When a neutral S(Te) center (site 2 of 2) in Pb₄SSeTe₂ in P2/m (32-atom cell, from the pure elements) is calculated with LAK (remark: doubtful: the cells may differ in a second way, such as a distortion that only some of them made, so their differences needn't come from the stated change), the formation energy is -0.54 eV.